With r2SCAN, we obtain for the ZnIn<sub>2</sub>GeN<sub>4</sub>(1 0 2) surface (I-42m, tetragonal) a surface formation energy of 1.7 J/m^2.
Calculations on the (010) surface of Cs3SCl (Pnma) with r2SCAN yield a surface formation energy of 0.1 J/m^2.
Calculations on the (10-1) surface of Y6CN2 (C2/m) with r²SCAN+rVV10 yield a surface formation energy of 1.2 J/m^2.
With r2SCAN, we obtain for the t-zirconium oxide(2 0 1) surface a surface formation energy of 1.3 J/m^2. In experiments on ZrO2 (tetragonal, P42/nmc), the mean surface energy is 0.9 J/m² (powder, nanostructure, surface enthalpy, nanocrystalline, area from XRD crystallite size, oxide melt solution calorimetry).
Calculations on the Sr<sub>2</sub>AgAl<sub>3</sub>(0 0 1) surface (Cm, monoclinic) with r2SCAN yield a surface formation energy of 0.5 J/m^2.
Calculations on the TiGeO<sub>4</sub>(3 1 0) surface (Cmmm, orthorhombic) with r²SCAN+rVV10 yield a surface formation energy of 1.4 J/m^2.
With r²SCAN+rVV10, we obtain for the defect chalcopyrite cadmium selenogallate(1 0 3) surface a surface formation energy of 0.6 J/m^2.
With r2SCAN, we obtain for the (100) surface of ThNiSn (F-43m) (no spin) (remark: may be polar) a surface formation energy of 1.3 J/m^2.
Calculations on the NaNiIO<sub>6</sub>(11-22) surface (P312, trigonal) (spin-unpolarized) with r²SCAN+U yield a surface formation energy of 0.7 J/m^2.
Calculations on the (001) surface of NbRhSi (Pnma) with r2SCAN yield a surface formation energy of 2.9 J/m^2.
Calculations on the (130) surface of RbBiZnTe3 (Cmcm) with r2SCAN yield a surface formation energy of 0.2 J/m^2.
With r2SCAN, we obtain for the (01-12) surface of ScZr4Te8 (R-3m) a surface formation energy of 0.4 J/m^2.
With r²SCAN+rVV10, we obtain for the Li<sub>3</sub>Sc<sub>5</sub>Te<sub>8</sub>(01-15) surface (R-3m, rhombohedral) a surface formation energy of 0.7 J/m^2.
Calculations on the (201) surface of Zr6Sn2O (P4/mnc) with PBEsol yield a surface formation energy of 1.6 J/m^2.
Calculations on the Sc<sub>8</sub>OsPt<sub>2</sub>(2 0 -1) surface (C2/m, monoclinic) with r2SCAN yield a surface formation energy of 1.4 J/m^2.
Calculations on the Pd<sub>21</sub>Ge<sub>8</sub>(1 1 0) surface (I4<sub>1</sub>/a, tetragonal) with r2SCAN yield a surface formation energy of 1.4 J/m^2.
With r2SCAN, we obtain for the orthorhombic dicalcium stannide(1 1 2) surface a surface formation energy of 0.7 J/m^2.
With r²SCAN+rVV10, we obtain for the (001) surface of Sc5GeTe5 (C2/m) a surface formation energy of 0.7 J/m^2.
Calculations on the As<sub>16</sub>S<sub>17</sub>(1 0 0) surface (P1, triclinic) with r²SCAN+rVV10 yield a surface formation energy of 0.1 J/m^2.
Calculations on the A15 trimolybdenum silicide(1 1 1) surface (Pm-3n, cubic) with r2SCAN yield a surface formation energy of 3.0 J/m^2.
Calculations on a (1 5 1)-oriented surface of tin(II) oxide (SnO) (Cmcm, orthorhombic) with r²SCAN+rVV10 (remark: perhaps lowered by a distortion) yield a surface formation energy of 0.2 J/m^2.
Calculations on a (12-32)-oriented surface of magnesium orthovanadate (Mg<sub>3</sub>V<sub>2</sub>O<sub>8</sub>) (R-3m, rhombohedral) with r2SCAN (remark: perhaps lowered by a distortion) yield a surface formation energy of 1.2 J/m^2.
With r²SCAN+U, we obtain for the CaNi<sub>2</sub>F<sub>6</sub>(10-11) surface (P-31m, trigonal) a surface formation energy of 0.7 J/m^2.
With r2SCAN, we obtain for the Sr<sub>2</sub>La<sub>2</sub>O<sub>5</sub>(0 1 0) surface (Cmce, orthorhombic) a surface formation energy of 0.9 J/m^2.
With r²SCAN+rVV10, we obtain for the La<sub>4</sub>O<sub>4</sub>S<sub>3</sub>(1 0 2) surface (Amm2, orthorhombic) (remark: may be polar) a surface formation energy of 1.0 J/m^2.
With r2SCAN, we obtain for the MgPd<sub>8</sub>(4 1 1) surface (I4/mmm, tetragonal) a surface formation energy of 1.7 J/m^2.
With r2SCAN, we obtain for NaGaTe₂(110) (I4/mcm, No. 140) (remark: may be polar) a surface formation energy of 0.6 J/m^2.
With r2SCAN, we obtain for the Sr<sub>2</sub>LaNbO<sub>6</sub>(1 0 0) surface (P2<sub>1</sub>/c, monoclinic) a surface formation energy of 0.9 J/m^2.
With r²SCAN+rVV10, we obtain for the (123) surface of scheelite-type AgTcO4 (I41/a) a surface formation energy of 0.5 J/m^2.
With r²SCAN+U, we obtain for the Ba<sub>3</sub>CrO<sub>6</sub>(1 1 0) surface (Cmc2<sub>1</sub>, orthorhombic) (spin-unpolarized) a surface formation energy of 0.2 J/m^2.
With r2SCAN, we obtain for the KSrNb<sub>2</sub>O<sub>6</sub>(0 0 1) surface (P4/mmm, tetragonal) a surface formation energy of 1.2 J/m^2.
Calculations on the SnV<sub>6</sub>O<sub>12</sub>(01-12) surface (R-3, rhombohedral) with r2SCAN yield a surface formation energy of 1.1 J/m^2.